Relaxed structures from a DFT study of AlHMe2 adsorbed on bare monoclinic ZrO2(-111)

They can include metastable forms and reference structures, such as a clean host or a free molecule. Learned potentials proposed many of the starting structures, and made any amorphous part.

A slab (AlC2H7O72Zr36), relaxed in r2SCAN+rVV10 with the first 36 atoms held:
118
Lattice="11.9703 0 0 -4.9808 11.1149 0 0 0 30" pbc="T T F"
O 8.003 3.232 5
O 2.352 6.937 5
O -3.298 10.642 5
O 10.682 0.442 5.446
O 5.032 4.147 5.446
O -0.619 7.852 5.446
O 4.436 0.532 5.537
O -1.214 4.237 5.537
O 5.106 7.942 5.537
O 8.232 0.659 5.926
Zr 9.528 2.347 5.899
O 2.582 4.364 5.926
Zr 3.877 6.052 5.899
O -3.069 8.069 5.926
Zr -1.773 9.757 5.899
O 1.8 2.027 6.142
O 8.12 5.732 6.142
O 2.47 9.437 6.142
Zr 3.832 2.599 6.155
Zr -1.819 6.304 6.155
Zr 4.501 10.009 6.155
Zr 6.307 0.128 6.431
Zr 0.589 0.353 6.428
Zr 0.657 3.833 6.431
Zr 6.909 4.058 6.428
Zr 6.976 7.538 6.431
Zr 1.258 7.763 6.428
O 5.876 2.143 6.948
O 0.226 5.848 6.948
O 6.546 9.553 6.948
O -0.562 2.257 7.149
O 5.758 5.962 7.149
O 0.108 9.667 7.149
O 8.593 3.098 7.498
O 2.943 6.803 7.498
O -2.708 10.508 7.498
O 3.77 2.951 8.14
O -1.883 6.642 8.133
O 4.44 10.353 8.143
O 6.694 0.207 8.515
O 1.039 3.906 8.514
O 7.357 7.626 8.507
O 0.246 0.306 8.736
O 6.562 4.004 8.736
O 0.914 7.715 8.733
Zr 5.538 2.07 9.05
Zr -0.096 5.771 9.056
Zr 6.204 9.474 9.051
O 4.258 0.471 9.223
O 4.917 7.883 9.227
Zr -0.286 2.287 9.304
O -1.387 4.173 9.261
Zr 6.048 5.996 9.284
Zr 0.396 9.695 9.292
Zr 8.614 3.596 9.513
Zr 2.957 7.293 9.535
Zr -2.681 11.007 9.497
O 9.723 1.713 9.566
O 4.098 5.426 9.596
O -1.571 9.144 9.569
Zr -2.852 7.543 9.745
Zr 8.448 0.117 9.765
Zr 2.799 3.854 9.765
O 1.784 1.891 10.085
O 8.105 5.588 10.067
O 2.452 9.287 10.09
O 7.296 1.972 10.305
O 1.651 5.679 10.288
O -4.005 9.393 10.293
O -1.075 6.723 10.626
O 4.568 2.951 10.664
O 5.253 10.378 10.675
O 6.077 6.514 11.298
O 0.401 10.145 11.329
O -0.309 2.634 11.36
O -2.407 11.051 11.641
O 8.927 3.615 11.658
O 3.215 7.316 11.697
O -3.183 7.465 11.844
O 8.116 0.034 11.868
O 2.457 3.739 11.865
Zr 1.492 1.775 12.29
Zr 7.685 2.04 12.389
Zr 7.74 5.546 12.365
Zr 2.1 9.209 12.395
Zr -3.615 9.47 12.382
Zr 2.03 5.729 12.486
Zr 4.527 3.294 12.647
O 6.564 3.853 12.647
O 0.003 5.163 12.582
Zr -1.145 6.978 12.614
Zr 5.19 10.701 12.661
O 0.251 0.171 12.757
O 0.883 7.52 12.77
O 5.77 1.516 12.891
Zr -1.252 3.563 12.892
Zr 5.133 7.24 12.898
O 6.429 8.944 12.858
Zr -0.51 10.931 12.928
O 4.028 5.324 13.188
O 3.312 1.724 13.341
O 9.56 1.654 13.303
O -2.362 5.457 13.322
O -1.753 9.083 13.269
O 3.988 9.151 13.356
O 0.481 2.751 13.822
O 6.674 6.38 13.796
O 1.018 10.062 13.819
H 1.742 5.146 14.453
Al 0.923 3.831 15.18
H -1.794 4.007 15.432
C -0.864 4.453 15.822
H -1.039 5.532 15.811
H 3.118 2.773 16.021
C 2.17 3.071 16.479
H -0.872 4.148 16.876
H 1.755 2.176 16.954
H 2.407 3.777 17.28

A slab (AlC2H7O72Zr36), relaxed in r2SCAN+rVV10 with the first 36 atoms held:
118
Lattice="11.9703 0 0 -4.9808 11.1149 0 0 0 30" pbc="T T F"
O 8.003 3.232 5
O 2.352 6.937 5
O -3.298 10.642 5
O 10.682 0.442 5.446
O 5.032 4.147 5.446
O -0.619 7.852 5.446
O 4.436 0.532 5.537
O -1.214 4.237 5.537
O 5.106 7.942 5.537
O 8.232 0.659 5.926
Zr 9.528 2.347 5.899
O 2.582 4.364 5.926
Zr 3.877 6.052 5.899
O -3.069 8.069 5.926
Zr -1.773 9.757 5.899
O 1.8 2.027 6.142
O 8.12 5.732 6.142
O 2.47 9.437 6.142
Zr 3.832 2.599 6.155
Zr -1.819 6.304 6.155
Zr 4.501 10.009 6.155
Zr 6.307 0.128 6.431
Zr 0.589 0.353 6.428
Zr 0.657 3.833 6.431
Zr 6.909 4.058 6.428
Zr 6.976 7.538 6.431
Zr 1.258 7.763 6.428
O 5.876 2.143 6.948
O 0.226 5.848 6.948
O 6.546 9.553 6.948
O -0.562 2.257 7.149
O 5.758 5.962 7.149
O 0.108 9.667 7.149
O 8.593 3.098 7.498
O 2.943 6.803 7.498
O -2.708 10.508 7.498
O 3.776 2.957 8.138
O -1.869 6.671 8.137
O 4.444 10.382 8.136
O 6.699 0.216 8.514
O 1.047 3.919 8.51
O 7.363 7.626 8.511
O 0.246 0.31 8.737
O 6.558 4.007 8.737
O 0.914 7.718 8.741
Zr 5.547 2.064 9.049
Zr -0.106 5.776 9.049
Zr 6.197 9.491 9.068
O 4.249 0.473 9.194
O -1.404 4.183 9.177
O 4.914 7.879 9.179
Zr -0.285 2.296 9.289
Zr 6.045 6.005 9.284
Zr 0.401 9.71 9.294
Zr 8.614 3.616 9.505
Zr 2.968 7.319 9.52
Zr -2.679 11.004 9.505
O 9.749 1.735 9.627
O 4.091 5.429 9.609
O -1.551 9.133 9.611
Zr 2.807 3.846 9.747
Zr 8.475 0.116 9.784
Zr -2.853 7.538 9.752
O 1.781 1.886 10.075
O 8.094 5.605 10.057
O 2.448 9.307 10.083
O 7.302 1.98 10.3
O 1.645 5.684 10.298
O -3.989 9.387 10.287
O 4.559 2.937 10.666
O -1.089 6.63 10.677
O 5.208 10.324 10.666
O -0.215 2.89 11.305
O 6.07 6.544 11.299
O 0.431 10.247 11.314
O 8.917 3.677 11.637
O 3.255 7.346 11.655
O -2.372 11.07 11.66
O 8.129 0.065 11.903
O 2.457 3.755 11.852
O -3.195 7.471 11.851
Zr 1.491 1.797 12.271
O 0.205 0.192 12.395
Zr 7.667 2.088 12.371
Zr 7.744 5.574 12.363
Zr 2.031 5.767 12.379
Zr 2.115 9.252 12.376
Zr -3.626 9.482 12.369
Zr 4.508 3.319 12.646
O 6.535 3.894 12.607
O 0.889 7.571 12.632
Zr -1.135 7.02 12.654
Zr 5.175 10.734 12.753
O 5.761 1.558 12.934
Zr -1.245 3.584 12.854
Zr 5.134 7.281 12.908
O 6.447 8.965 12.902
Zr -0.501 10.962 12.928
O 0.135 5.208 12.965
O -1.712 9.05 13.221
O 3.298 1.774 13.329
O 9.528 1.773 13.254
O 3.904 5.367 13.263
O -2.339 5.46 13.336
O 3.977 9.136 13.362
O 0.239 2.463 13.841
O 6.653 6.373 13.797
O 1.014 10.06 13.809
H 10.84 0.007 14.635
H -3.036 10.686 14.783
Al -0.098 1.26 15.168
C 1.559 0.24 15.569
H 2.398 0.892 15.833
H 10.023 2.719 16.226
H -3.602 10.693 16.424
C 10.916 2.201 16.597
H -0.431 2.957 17.086
H 10.568 1.52 17.38

A slab (AlC2H7O72Zr36), relaxed in r2SCAN+rVV10 with the first 36 atoms held:
118
Lattice="11.9703 0 0 -4.9808 11.1149 0 0 0 30" pbc="T T F"
O 8.003 3.232 5
O 2.352 6.937 5
O -3.298 10.642 5
O 10.682 0.442 5.446
O 5.032 4.147 5.446
O -0.619 7.852 5.446
O 4.436 0.532 5.537
O -1.214 4.237 5.537
O 5.106 7.942 5.537
O 8.232 0.659 5.926
Zr 9.528 2.347 5.899
O 2.582 4.364 5.926
Zr 3.877 6.052 5.899
O -3.069 8.069 5.926
Zr -1.773 9.757 5.899
O 1.8 2.027 6.142
O 8.12 5.732 6.142
O 2.47 9.437 6.142
Zr 3.832 2.599 6.155
Zr -1.819 6.304 6.155
Zr 4.501 10.009 6.155
Zr 6.307 0.128 6.431
Zr 0.589 0.353 6.428
Zr 0.657 3.833 6.431
Zr 6.909 4.058 6.428
Zr 6.976 7.538 6.431
Zr 1.258 7.763 6.428
O 5.876 2.143 6.948
O 0.226 5.848 6.948
O 6.546 9.553 6.948
O -0.562 2.257 7.149
O 5.758 5.962 7.149
O 0.108 9.667 7.149
O 8.593 3.098 7.498
O 2.943 6.803 7.498
O -2.708 10.508 7.498
O 3.783 2.971 8.134
O -1.873 6.676 8.144
O 4.45 10.394 8.129
O 6.696 0.22 8.511
O 1.046 3.925 8.508
O 7.369 7.625 8.513
O 0.24 0.307 8.736
O 6.567 4.017 8.736
O 0.911 7.718 8.741
Zr 5.545 2.067 9.047
Zr -0.113 5.782 9.049
O 4.911 7.877 9.147
Zr 6.208 9.482 9.067
O 4.247 0.477 9.184
O -1.404 4.179 9.167
Zr -0.281 2.295 9.29
Zr 6.047 6.01 9.283
Zr 0.395 9.714 9.292
Zr 8.62 3.624 9.508
Zr 2.97 7.324 9.515
Zr -2.689 10.996 9.501
O 4.098 5.434 9.622
O -1.549 9.135 9.612
O 9.761 1.728 9.653
Zr 2.807 3.854 9.739
Zr 8.462 0.118 9.76
Zr -2.857 7.554 9.778
O 1.794 1.893 10.047
O 8.1 5.61 10.081
O 2.44 9.311 10.073
O 7.308 1.995 10.292
O 1.645 5.685 10.297
O -3.99 9.39 10.293
O 4.564 2.938 10.661
O -1.092 6.63 10.69
O 5.149 10.255 10.652
O -0.177 2.946 11.3
O 6.093 6.606 11.288
O 0.441 10.271 11.309
O 8.961 3.676 11.642
O 3.26 7.348 11.641
O -2.356 11.087 11.647
O 2.47 3.752 11.848
O 8.137 0.084 11.883
O -3.183 7.514 11.888
O 0.116 0.254 12.134
Zr 1.531 1.786 12.231
Zr 7.689 2.098 12.36
Zr 7.766 5.603 12.369
Zr 2.041 5.766 12.375
Zr 2.124 9.257 12.359
Zr -3.612 9.551 12.437
Zr 4.534 3.333 12.636
O 6.56 3.919 12.573
O 0.902 7.571 12.624
Zr -1.123 7.034 12.664
Zr 5.197 10.768 12.664
O 5.798 1.581 12.946
Zr -1.209 3.569 12.853
Zr 5.139 7.307 12.891
Zr -0.486 10.97 12.932
O 0.16 5.199 13.009
O 6.465 9.036 12.959
O 9.563 1.755 13.249
O 3.925 5.385 13.246
O -1.653 9.065 13.218
O 3.341 1.788 13.319
O -2.321 5.459 13.34
O 3.984 9.142 13.318
O 0.308 2.379 13.846
O 6.658 6.401 13.792
O 1.043 10.076 13.803
H -3.47 11.012 14.131
H 4.953 10.486 14.933
Al 0.432 0.983 14.986
C 5.764 11.062 15.398
H 10.207 0.675 16.019
H 6.194 10.321 16.086
H 2.291 1.97 16.44
C 1.338 1.474 16.644
H 0.74 2.163 17.248
H 1.554 0.606 17.273

A slab (AlC2H7O72Zr36), relaxed in r2SCAN+rVV10 with the first 36 atoms held:
118
Lattice="11.9703 0 0 -4.9808 11.1149 0 0 0 30" pbc="T T F"
O 8.003 3.232 5
O 2.352 6.937 5
O -3.298 10.642 5
O 10.682 0.442 5.446
O 5.032 4.147 5.446
O -0.619 7.852 5.446
O 4.436 0.532 5.537
O -1.214 4.237 5.537
O 5.106 7.942 5.537
O 8.232 0.659 5.926
Zr 9.528 2.347 5.899
O 2.582 4.364 5.926
Zr 3.877 6.052 5.899
O -3.069 8.069 5.926
Zr -1.773 9.757 5.899
O 1.8 2.027 6.142
O 8.12 5.732 6.142
O 2.47 9.437 6.142
Zr 3.832 2.599 6.155
Zr -1.819 6.304 6.155
Zr 4.501 10.009 6.155
Zr 6.307 0.128 6.431
Zr 0.589 0.353 6.428
Zr 0.657 3.833 6.431
Zr 6.909 4.058 6.428
Zr 6.976 7.538 6.431
Zr 1.258 7.763 6.428
O 5.876 2.143 6.948
O 0.226 5.848 6.948
O 6.546 9.553 6.948
O -0.562 2.257 7.149
O 5.758 5.962 7.149
O 0.108 9.667 7.149
O 8.593 3.098 7.498
O 2.943 6.803 7.498
O -2.708 10.508 7.498
O 3.775 2.957 8.138
O -1.869 6.671 8.137
O 4.443 10.382 8.136
O 6.699 0.216 8.514
O 1.047 3.919 8.51
O 7.363 7.626 8.511
O 0.246 0.31 8.737
O 6.558 4.007 8.737
O 0.914 7.717 8.741
Zr 5.547 2.064 9.049
Zr -0.107 5.776 9.049
Zr 6.197 9.49 9.068
O 4.249 0.473 9.194
O -1.404 4.182 9.177
O 4.913 7.879 9.179
Zr -0.285 2.295 9.289
Zr 6.044 6.005 9.283
Zr 0.401 9.71 9.294
Zr 8.614 3.616 9.505
Zr 2.968 7.319 9.52
Zr -2.679 11.003 9.505
O 9.749 1.735 9.628
O 4.091 5.429 9.609
O -1.551 9.133 9.611
Zr 2.807 3.845 9.747
Zr 8.474 0.116 9.784
Zr -2.853 7.538 9.752
O 1.781 1.886 10.075
O 8.094 5.604 10.056
O 2.447 9.307 10.083
O 7.302 1.98 10.3
O 1.645 5.685 10.297
O -3.989 9.387 10.287
O 4.559 2.936 10.666
O -1.09 6.63 10.677
O 5.208 10.323 10.665
O -0.215 2.891 11.304
O 6.07 6.545 11.299
O 0.432 10.248 11.314
O 8.918 3.676 11.637
O 3.256 7.346 11.655
O -2.372 11.07 11.66
O 8.129 0.065 11.903
O 2.457 3.755 11.852
O -3.195 7.471 11.851
Zr 1.491 1.797 12.271
O 0.204 0.193 12.393
Zr 7.668 2.088 12.371
Zr 7.744 5.574 12.363
Zr 2.032 5.767 12.379
Zr 2.115 9.252 12.377
Zr -3.626 9.483 12.37
Zr 4.509 3.32 12.646
O 6.536 3.894 12.605
O 0.889 7.571 12.631
Zr -1.134 7.019 12.654
Zr 5.175 10.734 12.752
O 5.762 1.558 12.936
Zr -1.245 3.584 12.853
Zr 5.134 7.282 12.907
O 6.447 8.966 12.902
Zr -0.501 10.963 12.928
O 0.135 5.208 12.966
O -1.71 9.049 13.22
O 3.299 1.774 13.328
O 9.528 1.773 13.254
O 3.905 5.367 13.262
O -2.338 5.459 13.336
O 3.978 9.136 13.362
O 0.239 2.463 13.841
O 6.653 6.373 13.797
O 1.014 10.06 13.81
H 10.841 0.008 14.636
H -3.04 10.674 14.762
Al -0.093 1.257 15.166
C 1.566 0.233 15.551
H 2.41 0.883 15.803
H 10.041 2.716 16.245
H -3.587 10.69 16.41
C 10.94 2.201 16.605
H -0.398 2.96 17.076
H 10.606 1.527 17.398

A slab (AlC2H7O72Zr36), relaxed in r2SCAN+rVV10 with the first 36 atoms held:
118
Lattice="11.9703 0 0 -4.9808 11.1149 0 0 0 30" pbc="T T F"
O 8.003 3.232 5
O 2.352 6.937 5
O -3.298 10.642 5
O 10.682 0.442 5.446
O 5.032 4.147 5.446
O -0.619 7.852 5.446
O 4.436 0.532 5.537
O -1.214 4.237 5.537
O 5.106 7.942 5.537
O 8.232 0.659 5.926
Zr 9.528 2.347 5.899
O 2.582 4.364 5.926
Zr 3.877 6.052 5.899
O -3.069 8.069 5.926
Zr -1.773 9.757 5.899
O 1.8 2.027 6.142
O 8.12 5.732 6.142
O 2.47 9.437 6.142
Zr 3.832 2.599 6.155
Zr -1.819 6.304 6.155
Zr 4.501 10.009 6.155
Zr 6.307 0.128 6.431
Zr 0.589 0.353 6.428
Zr 0.657 3.833 6.431
Zr 6.909 4.058 6.428
Zr 6.976 7.538 6.431
Zr 1.258 7.763 6.428
O 5.876 2.143 6.948
O 0.226 5.848 6.948
O 6.546 9.553 6.948
O -0.562 2.257 7.149
O 5.758 5.962 7.149
O 0.108 9.667 7.149
O 8.593 3.098 7.498
O 2.943 6.803 7.498
O -2.708 10.508 7.498
O 3.809 3.005 8.127
O -1.881 6.627 8.147
O 4.442 10.387 8.139
O 6.701 0.224 8.513
O 1.033 3.937 8.511
O 7.362 7.611 8.498
O 0.22 0.294 8.68
O 6.575 4.021 8.73
O 0.911 7.719 8.745
Zr 5.522 2.059 9.045
Zr -0.107 5.773 9.047
Zr 6.205 9.483 9.044
O 4.254 0.478 9.211
O 4.911 7.898 9.181
Zr -0.262 2.25 9.332
O -1.378 4.163 9.294
Zr 6.048 6.003 9.269
Zr 0.374 9.723 9.296
Zr 8.62 3.614 9.496
Zr 2.966 7.333 9.511
Zr -2.748 11.004 9.527
O 4.104 5.463 9.618
O -1.552 9.115 9.606
O 9.744 1.736 9.651
Zr 2.809 3.874 9.733
Zr 8.458 0.127 9.764
Zr -2.851 7.533 9.759
O 1.905 1.956 9.951
O 8.089 5.606 10.086
O 2.455 9.315 10.077
O 7.3 1.999 10.305
O 1.642 5.693 10.302
O -3.995 9.335 10.253
O 4.575 2.962 10.675
O -1.082 6.63 10.703
O 5.228 10.361 10.677
O 6.072 6.577 11.294
O 0.454 10.233 11.334
O -0.201 2.732 11.458
O -2.221 11.054 11.626
O 8.905 3.699 11.657
O 3.243 7.358 11.662
O 8.135 0.073 11.896
O 2.448 3.731 11.857
O -3.182 7.51 11.873
Zr 1.554 1.689 12.078
Zr -3.609 9.559 12.33
Zr 7.664 2.089 12.361
Zr 7.724 5.613 12.36
Zr 2.03 5.752 12.37
Zr 2.103 9.252 12.361
Zr 4.507 3.312 12.643
O 6.542 3.917 12.628
Zr -1.141 7.065 12.661
O 0.884 7.554 12.652
Zr 5.179 10.745 12.687
Zr -1.329 3.645 12.838
O 6.444 9.067 12.809
O 5.789 1.566 12.947
Zr 5.12 7.314 12.873
O 0.146 5.156 13.014
Zr -0.491 10.963 12.957
O 9.579 1.762 13.226
O 0.454 0.322 13.32
O 3.316 1.747 13.329
O 3.899 5.38 13.254
O -2.35 5.494 13.344
O -1.696 9.081 13.254
O 4.003 9.178 13.331
O 6.638 6.45 13.793
O 1.057 10.056 13.825
O -0.102 2.715 14.43
H 0.487 3.342 14.864
Al 0.087 0.939 14.97
H 4.541 10.806 15.079
C 10.411 0.045 15.615
H 2.416 1.519 15.933
C 1.578 0.883 16.234
H 5.747 10.307 16.227
H 9.994 0.786 16.311
H -3.007 10.979 16.319
H 1.289 1.178 17.247
